Relaxed structures from a DFT study of Ni on Au's site at the 1/2⟨110⟩ 60° dislocation in Au (Fm-3m)

They can include metastable forms and reference structures, such as a clean host or a free molecule. Learned potentials proposed many of the starting structures, and made any amorphous part.

The defect in the dipole's cell (Au629Ni), relaxed in PBEsol with the first 429 atoms held:
630
Lattice="43.9403 0 -0.7218 1.2405 28.2963 0.7132 0 0 8.6613" pbc="T T T"
Au 36.045 0.956 -0.277
Au 20.598 1.246 -0.286
Au 27.482 3.318 -0.309
Au 32.586 3.256 -0.284
Au 22.343 3.484 -0.265
Au 42.462 10.467 -0.264
Au 44.093 12.923 -0.321
Au 37.706 3.279 -0.156
Au 29.203 5.614 -0.243
Au 34.266 5.583 -0.192
Au 24.117 5.735 -0.234
Au 30.933 7.942 -0.177
Au 25.957 8.037 -0.189
Au 40.888 8.031 -0.162
Au 37.557 10.347 -0.157
Au 39.202 12.779 -0.186
Au 40.848 15.215 -0.201
Au 42.473 17.647 -0.219
Au 41.219 1.049 -0.068
Au 39.33 5.637 -0.109
Au 35.922 7.942 -0.146
Au 42.842 3.41 -0.025
Au 3.418 10.666 0.269
Au 1.867 8.208 0.388
Au 1.799 15.387 0.369
Au 20.11 27.293 0.397
Au 40.818 26.998 0.543
Au 42.774 22.468 0.58
Au 0.494 5.775 0.713
Au 44.384 24.811 0.692
Au 2.457 1.239 0.805
Au 4.097 3.591 0.917
Au 7.662 1.351 1.085
Au 30.035 3.273 1.136
Au 18.012 1.334 1.193
Au 12.848 1.4 1.218
Au 35.143 3.259 1.212
Au 24.919 3.391 1.15
Au 19.751 3.582 1.217
Au 31.735 5.588 1.218
Au 26.666 5.664 1.198
Au 21.545 5.822 1.233
Au 5.761 5.899 1.224
Au 43.357 8.107 1.224
Au 40.011 10.398 1.245
Au 41.647 12.837 1.196
Au 43.294 15.285 1.17
Au 38.634 0.983 1.28
Au 9.334 3.659 1.262
Au 14.542 3.7 1.284
Au 36.798 5.597 1.295
Au 16.305 5.97 1.303
Au 33.429 7.931 1.283
Au 28.44 7.978 1.257
Au 38.409 7.977 1.301
Au 23.492 8.119 1.263
Au 18.646 8.322 1.307
Au 41.597 20.023 1.274
Au 43.805 1.14 1.448
Au 40.27 3.332 1.357
Au 41.872 5.698 1.374
Au 11.007 5.981 1.366
Au 9.122 8.33 1.445
Au 13.89 8.419 1.369
Au 20.42 10.669 1.357
Au 15.572 10.831 1.417
Au 10.721 10.801 1.496
Au 12.356 13.234 1.533
Au 17.24 13.196 1.471
Au 18.917 15.545 1.533
Au 4.005 22.616 1.545
Au 2.067 27.171 1.468
Au 5.866 10.718 1.619
Au 7.485 13.149 1.627
Au 9.132 15.587 1.625
Au 14.023 15.634 1.564
Au 10.79 18.008 1.618
Au 15.715 18.008 1.606
Au 7.477 20.34 1.625
Au 12.456 20.394 1.639
Au 9.081 22.722 1.625
Au 5.604 24.982 1.56
Au 7.237 27.334 1.633
Au 4.296 8.295 1.67
Au 4.246 15.476 1.737
Au 5.88 17.917 1.686
Au 2.531 20.204 1.712
Au 17.445 20.357 1.665
Au 14.144 22.739 1.703
Au 10.732 25.063 1.705
Au 0.971 10.565 1.813
Au 2.598 13.026 1.765
Au 0.98 17.745 1.847
Au 15.841 25.058 1.786
Au 12.407 27.382 1.825
Au 17.54 27.356 1.858
Au 41.772 24.726 1.986
Au 43.414 27.073 2.108
Au 1.488 3.501 2.22
Au 3.093 5.848 2.314
Au 5.052 1.319 2.366
Au 36.045 0.956 2.61
Au 20.598 1.246 2.601
Au 10.262 1.38 2.627
Au 27.482 3.318 2.578
Au 32.586 3.256 2.603
Au 22.343 3.484 2.622
Au 6.723 3.623 2.591
Au 29.203 5.614 2.644
Au 42.462 10.467 2.623
Au 44.093 12.923 2.566
Au 44.024 20.101 2.555
Au 15.429 1.388 2.66
Au 37.706 3.279 2.731
Au 11.938 3.695 2.737
Au 17.148 3.66 2.698
Au 34.266 5.583 2.695
Au 24.117 5.735 2.653
Au 18.942 5.908 2.709
Au 30.933 7.942 2.711
Au 35.922 7.942 2.741
Au 25.957 8.037 2.698
Au 40.888 8.031 2.725
Au 21.054 8.219 2.725
Au 37.557 10.347 2.73
Au 39.202 12.779 2.701
Au 40.848 15.215 2.687
Au 42.473 17.647 2.668
Au 41.219 1.049 2.819
Au 39.33 5.637 2.779
Au 8.383 5.939 2.796
Au 13.651 5.997 2.784
Au 11.514 8.386 2.846
Au 16.263 8.397 2.781
Au 22.843 10.556 2.78
Au 17.998 10.77 2.828
Au 42.842 3.41 2.863
Au 13.146 10.839 2.897
Au 19.678 13.114 2.891
Au 14.798 13.238 2.943
Au 1.439 22.538 2.922
Au 3.031 24.902 2.941
Au 6.713 8.3 2.967
Au 8.297 10.752 2.992
Au 9.92 13.196 3.019
Au 11.576 15.624 3.033
Au 16.472 15.608 2.99
Au 18.173 17.963 3.049
Au 6.548 22.679 3.028
Au 4.653 27.264 2.984
Au 5.044 13.1 3.134
Au 6.69 15.538 3.118
Au 8.333 17.971 3.086
Au 13.252 18.023 3.052
Au 4.998 20.283 3.091
Au 9.963 20.378 3.069
Au 14.952 20.387 3.098
Au 11.613 22.74 3.112
Au 8.168 25.039 3.072
Au 3.418 10.666 3.156
Au 3.428 17.845 3.199
Au 16.676 22.719 3.165
Au 18.393 25.019 3.232
Au 13.289 25.069 3.204
Au 9.827 27.364 3.191
Au 1.867 8.208 3.275
Au 1.799 15.387 3.256
Au 20.11 27.293 3.284
Au 14.975 27.384 3.3
Au 40.818 26.998 3.43
Au 42.774 22.468 3.467
Au 0.494 5.775 3.6
Au 44.384 24.811 3.579
Au 2.457 1.239 3.692
Au 4.097 3.591 3.804
Au 7.662 1.351 3.972
Au 30.035 3.273 4.023
Au 24.919 3.391 4.037
Au 18.012 1.334 4.08
Au 12.848 1.4 4.105
Au 35.143 3.259 4.099
Au 19.751 3.582 4.104
Au 9.334 3.659 4.149
Au 31.735 5.588 4.105
Au 26.666 5.664 4.085
Au 21.545 5.822 4.12
Au 5.761 5.899 4.111
Au 28.44 7.978 4.144
Au 43.357 8.107 4.111
Au 40.011 10.398 4.132
Au 41.647 12.837 4.083
Au 43.294 15.285 4.057
Au 38.634 0.983 4.167
Au 40.27 3.332 4.244
Au 14.542 3.7 4.171
Au 36.798 5.597 4.182
Au 16.305 5.97 4.191
Au 33.429 7.931 4.17
Au 38.409 7.977 4.188
Au 23.492 8.119 4.15
Au 18.646 8.322 4.194
Au 20.42 10.669 4.245
Au 41.597 20.023 4.161
Au 43.805 1.14 4.335
Au 41.872 5.698 4.261
Au 11.007 5.981 4.253
Au 9.122 8.33 4.332
Au 13.89 8.419 4.257
Au 15.572 10.831 4.304
Au 10.721 10.801 4.383
Au 12.356 13.234 4.42
Au 17.24 13.196 4.358
Au 18.917 15.545 4.42
Au 4.005 22.616 4.433
Au 5.604 24.982 4.447
Au 2.067 27.171 4.355
Au 5.866 10.718 4.506
Au 7.485 13.149 4.514
Au 9.132 15.587 4.512
Au 14.023 15.634 4.451
Au 10.79 18.008 4.505
Au 15.715 18.008 4.493
Au 7.477 20.34 4.512
Au 12.456 20.394 4.526
Au 9.081 22.722 4.512
Au 7.237 27.334 4.52
Au 4.296 8.295 4.557
Au 4.246 15.476 4.624
Au 5.88 17.917 4.573
Au 2.531 20.204 4.599
Au 17.445 20.357 4.552
Au 14.144 22.739 4.59
Au 10.732 25.063 4.592
Au 0.971 10.565 4.7
Au 2.598 13.026 4.652
Au 0.98 17.745 4.734
Au 15.841 25.058 4.673
Au 12.407 27.382 4.712
Au 17.54 27.356 4.746
Au 41.772 24.726 4.873
Au 43.414 27.073 4.996
Au 1.488 3.501 5.107
Au 3.093 5.848 5.201
Au 5.052 1.319 5.253
Au 44.024 20.101 5.442
Au 36.045 0.956 5.497
Au 20.598 1.246 5.488
Au 10.262 1.38 5.514
Au 15.429 1.388 5.547
Au 27.482 3.318 5.465
Au 32.586 3.256 5.49
Au 22.343 3.484 5.51
Au 6.723 3.623 5.478
Au 29.203 5.614 5.531
Au 24.117 5.735 5.54
Au 42.462 10.467 5.51
Au 44.093 12.923 5.453
Au 37.706 3.279 5.618
Au 11.938 3.695 5.624
Au 17.148 3.66 5.586
Au 34.266 5.583 5.582
Au 18.942 5.908 5.596
Au 30.933 7.942 5.598
Au 35.922 7.942 5.628
Au 25.957 8.037 5.586
Au 40.888 8.031 5.612
Au 21.054 8.219 5.612
Au 37.557 10.347 5.617
Au 39.202 12.779 5.588
Au 40.848 15.215 5.574
Au 42.473 17.647 5.555
Au 41.219 1.049 5.706
Au 39.33 5.637 5.666
Au 8.383 5.94 5.683
Au 13.651 5.997 5.671
Au 11.514 8.386 5.733
Au 16.263 8.397 5.668
Au 22.843 10.556 5.667
Au 17.998 10.77 5.715
Au 42.842 3.41 5.75
Au 13.145 10.839 5.784
Au 19.678 13.114 5.778
Au 14.798 13.238 5.83
Au 1.439 22.538 5.809
Au 3.031 24.902 5.828
Au 6.713 8.3 5.855
Au 8.297 10.752 5.879
Au 9.92 13.196 5.906
Au 11.576 15.624 5.92
Au 16.472 15.608 5.877
Au 13.252 18.023 5.939
Au 18.173 17.963 5.936
Au 6.548 22.679 5.916
Au 4.653 27.264 5.871
Au 3.418 10.666 6.043
Au 5.044 13.1 6.021
Au 6.69 15.538 6.005
Au 8.333 17.971 5.973
Au 4.998 20.283 5.978
Au 9.963 20.378 5.956
Au 14.952 20.387 5.985
Au 11.613 22.74 5.999
Au 8.168 25.039 5.959
Au 1.799 15.387 6.143
Au 3.428 17.845 6.086
Au 16.676 22.719 6.052
Au 18.393 25.019 6.119
Au 13.289 25.069 6.091
Au 9.827 27.364 6.078
Au 1.867 8.208 6.162
Au 20.11 27.293 6.171
Au 14.975 27.384 6.187
Au 40.818 26.998 6.317
Au 42.774 22.468 6.354
Au 0.494 5.775 6.487
Au 44.384 24.811 6.466
Au 2.457 1.239 6.579
Au 4.097 3.591 6.692
Au 7.662 1.351 6.859
Au 30.035 3.273 6.91
Au 24.919 3.391 6.925
Au 43.294 15.285 6.944
Au 18.012 1.334 6.968
Au 12.848 1.4 6.992
Au 35.143 3.259 6.987
Au 19.751 3.582 6.991
Au 9.334 3.659 7.037
Au 31.735 5.588 6.992
Au 26.666 5.664 6.973
Au 21.545 5.822 7.007
Au 5.761 5.899 6.998
Au 28.44 7.978 7.031
Au 23.492 8.119 7.038
Au 43.357 8.107 6.999
Au 40.011 10.398 7.019
Au 41.647 12.837 6.971
Au 41.597 20.023 7.048
Au 38.634 0.983 7.053
Au 40.27 3.332 7.131
Au 14.542 3.7 7.058
Au 36.798 5.597 7.069
Au 41.872 5.698 7.149
Au 11.007 5.981 7.14
Au 16.305 5.97 7.078
Au 33.429 7.931 7.057
Au 38.409 7.977 7.075
Au 18.646 8.322 7.081
Au 13.89 8.419 7.144
Au 20.42 10.669 7.131
Au 43.805 1.14 7.223
Au 9.122 8.33 7.219
Au 15.572 10.831 7.191
Au 17.24 13.196 7.245
Au 2.067 27.171 7.242
Au 10.721 10.801 7.27
Au 12.356 13.234 7.307
Au 18.917 15.545 7.307
Au 14.023 15.634 7.338
Au 4.005 22.616 7.32
Au 5.604 24.982 7.334
Au 4.296 8.295 7.444
Au 5.866 10.718 7.393
Au 7.485 13.149 7.402
Au 9.132 15.587 7.399
Au 10.79 18.008 7.392
Au 15.715 18.008 7.38
Au 7.477 20.34 7.399
Au 12.456 20.394 7.413
Au 17.445 20.357 7.439
Au 9.081 22.722 7.399
Au 7.237 27.334 7.407
Au 2.598 13.026 7.539
Au 4.246 15.476 7.511
Au 5.88 17.917 7.461
Au 2.531 20.204 7.486
Au 14.144 22.739 7.477
Au 10.732 25.063 7.479
Au 0.971 10.565 7.586
Au 0.98 17.745 7.621
Au 15.841 25.058 7.56
Au 12.407 27.382 7.599
Au 17.54 27.356 7.633
Au 41.772 24.726 7.76
Au 43.414 27.073 7.883
Au 1.488 3.502 7.994
Au 5.052 1.319 8.14
Au 3.093 5.848 8.088
Au 44.024 20.101 8.33
Au 10.262 1.38 8.401
Au 15.429 1.388 8.434
Au 6.723 3.623 8.365
Au 11.938 3.695 8.511
Au 17.148 3.66 8.472
Au 18.942 5.908 8.483
Au 21.054 8.219 8.499
Au 8.383 5.939 8.569
Au 13.651 5.997 8.558
Au 11.514 8.386 8.62
Au 16.263 8.397 8.555
Au 22.843 10.556 8.554
Au 17.998 10.77 8.602
Au 6.713 8.3 8.741
Au 13.146 10.839 8.671
Au 19.678 13.114 8.665
Au 14.798 13.238 8.717
Au 1.439 22.538 8.695
Au 3.031 24.902 8.715
Au 8.297 10.752 8.766
Au 9.92 13.196 8.793
Au 11.576 15.624 8.807
Au 16.472 15.608 8.764
Au 13.252 18.023 8.826
Au 18.173 17.963 8.823
Au 9.963 20.378 8.843
Au 6.548 22.679 8.802
Au 8.168 25.039 8.846
Au 4.653 27.264 8.757
Au 5.044 13.1 8.908
Au 6.69 15.538 8.892
Au 8.333 17.971 8.86
Au 4.998 20.283 8.865
Au 14.952 20.387 8.872
Au 11.613 22.74 8.886
Au 16.676 22.719 8.939
Au 3.428 17.845 8.973
Au 18.393 25.019 9.006
Au 13.289 25.069 8.977
Au 9.827 27.364 8.965
Au 14.975 27.384 9.074
Au 30.895 0.94 -0.377
Au 25.768 1.041 -0.359
Au 32.636 10.307 -0.127
Au 27.72 10.38 -0.126
Au 29.421 12.74 -0.064
Au 34.314 12.702 -0.104
Au 35.972 15.126 -0.089
Au 37.593 17.57 -0.058
Au 24.545 12.904 -0.037
Au 31.093 15.113 -0.013
Au 26.225 15.259 0.037
Au 32.752 17.491 0.034
Au 39.17 20.021 -0.027
Au 21.356 15.457 0.075
Au 27.923 17.635 0.099
Au 23.062 17.799 0.146
Ni 29.641 19.887 0.146
Au 34.343 19.941 0.089
Au 32.223 22.346 0.146
Au 37.489 22.379 0.129
Au 24.883 20.138 0.196
Au 19.939 20.302 0.223
Au 26.919 22.447 0.213
Au 28.743 24.632 0.224
Au 33.926 24.632 0.191
Au 21.759 22.605 0.27
Au 39.148 24.696 0.321
Au 23.53 24.862 0.301
Au 30.44 26.931 0.267
Au 35.604 26.94 0.294
Au 25.281 27.095 0.322
Au 33.463 0.94 1.095
Au 28.332 0.974 1.066
Au 23.188 1.141 1.117
Au 30.175 10.33 1.317
Au 35.099 10.315 1.308
Au 25.276 10.458 1.322
Au 36.759 12.734 1.305
Au 38.407 15.171 1.305
Au 40.024 17.602 1.318
Au 31.867 12.704 1.362
Au 26.979 12.81 1.39
Au 22.111 13.009 1.425
Au 33.535 15.096 1.398
Au 35.17 17.525 1.438
Au 28.655 15.171 1.452
Au 23.788 15.349 1.5
Au 30.314 17.557 1.493
Au 31.924 19.928 1.518
Au 36.748 19.992 1.492
Au 25.488 17.694 1.567
Au 20.623 17.892 1.601
Au 27.336 20.039 1.576
Au 29.571 22.249 1.57
Au 34.865 22.345 1.564
Au 31.308 24.607 1.649
Au 22.419 20.226 1.658
Au 40.108 22.417 1.685
Au 24.325 22.524 1.691
Au 19.212 22.672 1.724
Au 36.536 24.661 1.661
Au 26.125 24.758 1.708
Au 33.013 26.919 1.707
Au 27.87 26.986 1.731
Au 20.954 24.951 1.774
Au 38.206 26.968 1.828
Au 22.691 27.201 1.807
Au 30.895 0.941 2.509
Au 25.767 1.041 2.529
Au 32.636 10.307 2.759
Au 27.719 10.379 2.76
Au 29.42 12.739 2.819
Au 34.314 12.703 2.783
Au 24.542 12.897 2.85
Au 35.971 15.128 2.8
Au 37.591 17.572 2.831
Au 31.091 15.115 2.866
Au 26.216 15.235 2.922
Au 32.736 17.506 2.914
Au 39.169 20.021 2.86
Au 21.355 15.456 2.962
Au 27.894 17.569 2.989
Au 23.06 17.797 3.032
Au 29.639 19.903 3.013
Au 34.338 19.941 2.962
Au 32.217 22.322 3.035
Au 37.487 22.377 3.017
Au 24.878 20.132 3.072
Au 19.938 20.301 3.11
Au 26.93 22.419 3.098
Au 28.734 24.634 3.1
Au 33.926 24.625 3.078
Au 21.759 22.603 3.158
Au 39.146 24.695 3.209
Au 23.531 24.859 3.19
Au 30.437 26.933 3.154
Au 35.604 26.939 3.181
Au 25.282 27.091 3.21
Au 33.464 0.94 3.981
Au 28.332 0.973 3.953
Au 23.188 1.141 4.003
Au 30.175 10.327 4.203
Au 35.099 10.315 4.195
Au 25.275 10.455 4.211
Au 31.866 12.703 4.248
Au 36.759 12.734 4.192
Au 38.407 15.171 4.192
Au 40.024 17.603 4.205
Au 26.976 12.797 4.279
Au 22.11 13.008 4.313
Au 28.652 15.139 4.344
Au 33.53 15.101 4.282
Au 35.16 17.53 4.324
Au 23.786 15.346 4.388
Au 30.319 17.492 4.404
Au 36.743 19.991 4.379
Au 25.477 17.685 4.457
Au 20.624 17.892 4.489
Au 31.99 19.906 4.451
Au 27.271 20.015 4.499
Au 22.421 20.225 4.547
Au 29.565 22.329 4.503
Au 34.86 22.336 4.451
Au 31.32 24.615 4.53
Au 36.532 24.659 4.547
Au 40.109 22.417 4.571
Au 24.328 22.516 4.577
Au 19.212 22.672 4.611
Au 26.132 24.749 4.592
Au 33.016 26.921 4.594
Au 27.869 26.984 4.619
Au 20.954 24.951 4.661
Au 38.205 26.967 4.716
Au 22.691 27.201 4.693
Au 30.895 0.941 5.397
Au 25.768 1.041 5.416
Au 32.636 10.306 5.646
Au 27.719 10.376 5.649
Au 29.42 12.73 5.71
Au 34.314 12.704 5.669
Au 24.542 12.897 5.739
Au 35.97 15.128 5.684
Au 37.59 17.572 5.714
Au 39.168 20.022 5.747
Au 31.092 15.103 5.767
Au 26.216 15.235 5.812
Au 21.355 15.456 5.85
Au 32.737 17.498 5.816
Au 27.895 17.569 5.875
Au 23.062 17.799 5.922
Au 29.635 19.908 5.932
Au 34.342 19.941 5.878
Au 32.217 22.322 5.922
Au 37.486 22.378 5.903
Au 24.884 20.136 5.982
Au 19.938 20.302 5.998
Au 26.927 22.421 5.986
Au 21.759 22.604 6.044
Au 28.736 24.628 6.008
Au 33.924 24.626 5.965
Au 30.436 26.931 6.04
Au 39.147 24.695 6.095
Au 23.531 24.86 6.073
Au 35.603 26.939 6.068
Au 25.281 27.093 6.094
Au 28.333 0.973 6.84
Au 33.464 0.94 6.869
Au 23.188 1.141 6.89
Au 30.175 10.327 7.091
Au 35.099 10.315 7.082
Au 25.276 10.457 7.098
Au 31.867 12.701 7.137
Au 36.759 12.734 7.079
Au 38.406 15.171 7.078
Au 40.023 17.603 7.091
Au 26.979 12.805 7.167
Au 22.111 13.009 7.201
Au 33.535 15.095 7.17
Au 28.654 15.159 7.235
Au 35.17 17.524 7.209
Au 23.789 15.351 7.276
Au 30.315 17.541 7.312
Au 25.491 17.7 7.347
Au 36.75 19.991 7.267
Au 34.865 22.344 7.34
Au 20.624 17.892 7.375
Au 31.925 19.926 7.383
Au 27.344 20.05 7.426
Au 22.421 20.227 7.433
Au 29.564 22.245 7.432
Au 31.306 24.608 7.413
Au 36.535 24.661 7.435
Au 40.109 22.416 7.458
Au 24.325 22.525 7.464
Au 19.212 22.672 7.498
Au 26.125 24.76 7.476
Au 20.955 24.951 7.548
Au 33.013 26.92 7.48
Au 27.871 26.984 7.506
Au 38.206 26.967 7.602
Au 22.691 27.201 7.58
